rev-vdW-DF2 predicts that an ordered monolayer of the silanetriol C11H27NO3Si (O-H* + R-Si(OH)3 → O-Si(OH)2R* + H2O, R = 11-aminoundecyl) on hydroxylated α-cristobalite SiO₂(101) with 4.9 OH/nm² as single silanols (2.45 molecules/nm², 1 per cell) (remark: this kind of calculation missed its lab check; such tilts were far too large; the silanes aren't cross-linked) has an off-normal tilt of the molecular chains of 62 degrees.
rev-vdW-DF2 gives OH on Ir(111) precovered with 0.25 ML O in fcc sites, (2×2) cell (molecularly adsorbed at 0.98 per nm²) a shortest bond length between an O atom of the adsorbate and an Ir atom of the surface of 1.96 Å.
r2SCAN ΔSCF on r2SCAN+rVV10 geometries predicts that an S atom (bonded to 2 Si of the surface) of adsorbed atomic S on Si(100)-(2×1), with one H on each dimer atom (coverage 0.85 per nm²) (remark: its lab check passed, but had no case like this; a bond of the surface opens) has a S 2p3/2 binding energy (referenced to the vacuum level of the adsorbate-free surface, calibrated to one measured line) of 166.56 eV.
r2SCAN+rVV10 gives a Pca2_1 ZrO₂ (101) slab in vacuum (8 cation layers) (polar axis ∥ c, H₂O adsorbed on both sides (1 per side per 37 Å² cell), the positive side losing 1 H⁺ per cell to the negative side) (remark: not checked against measurements) an interlayer relaxation between cation layers 1 and 2 relative to the bulk (numbered from the positive polar surface) of -9.2 %, an interlayer relaxation between cation layers 2 and 3 relative to the bulk (numbered from the positive polar surface) of 0.9 %, an interlayer relaxation between cation layers 3 and 4 relative to the bulk (numbered from the positive polar surface) of 0.4 %, an interlayer relaxation between cation layers 4 and 5 relative to the bulk (numbered from the positive polar surface) of -0.3 %, an interlayer relaxation between cation layers 5 and 6 relative to the bulk (numbered from the positive polar surface) of -1.0 % and an interlayer relaxation between cation layers 6 and 7 relative to the bulk (numbered from the positive polar surface) of 2.1 %.
r2SCAN-D4//ωB97X-D3(BJ) gives the process FSO₃H(g) + e⁻ → HOSFO(g) + O⁺(g) + 2e⁻ (parent molecule: fluorosulfonic acid) (remark: not checked against measurements) a reaction threshold energy from thermochemistry at 0 K of 18.14 eV.
DD-RSH-CAM gives the P_O defect in anatase titanium dioxide (I4₁/amd, #141) (remark: this charge state isn't settled) a nearest-neighbor P-O distance (charge state +7) of 1.57 Å, an off-center displacement of P (charge state +7) of 1.87 Å, a nearest-neighbor P-O distance (charge state +5) of 1.55 Å, an off-center displacement of P (charge state +5) of 1.45 Å, a nearest-neighbor P-Ti distance (charge state -1) of 2.26 Å and an off-center displacement of P (charge state -1) of 0.70 Å.
rev-vdW-DF2 predicts that N₂ adsorbed on Si-terminated IrSi(011) (axes b < a < c) has an internal N-N bond length of the adsorbate of 1.10 Å.
optB88-vdW//rev-vdW-DF2 predicts that the reaction MoF5* + SiI3* → MoF4* + SiFI3* on Si-terminated tetragonal MoSi2(112) (remark: this method puts whole depositions too far uphill; an adsorbate has partly split) has a reaction energy with each species adsorbed separately of -0.62 eV.
RPBE predicts that CoSi2 (Fm-3m) (fluorite-type structure, in tension along [111], other stresses relaxed) (remark: not checked against measurements; in r2SCAN an instability sets in before the peak) has an engineering tensile strain at peak stress of 30 %.
ωB97X-D3(BJ) predicts that gaseous Be(OH)⁻ (singlet, anion of: hydroxoberyllium) has a zero-point vibrational energy (ZPVE) of 0.340 eV.
r2SCAN predicts that a single H2O inserted as an intact molecule or an OH pair into a low-density (5.24 g/cm³) a-InGaZnO₄ model (charge 0, as two hydroxyls, with O bonded to Ga at 1.97 Å, Zn at 2.06 Å, In at 2.42 Å, and O bonded to Ga at 1.96 Å, Ga at 1.98 Å) (remark: a learned potential made the glass) has a wavenumber of the highest harmonic normal mode of the defect in a frozen host of 3697 cm^-1 and a ⟨q_Bader⟩ of those O atoms of -1.27 e.
RPBE gives Ta (Im-3m) (in tension along [110], other stresses relaxed) a tensile Cauchy stress σ at a strain of 1% of 1.68 GPa, a tensile Cauchy stress σ at a strain of 2.5% of 4.32 GPa, a tensile Cauchy stress σ at a strain of 5% of 8.06 GPa and a tensile Cauchy stress σ at a strain of 7.5% of 10.5 GPa.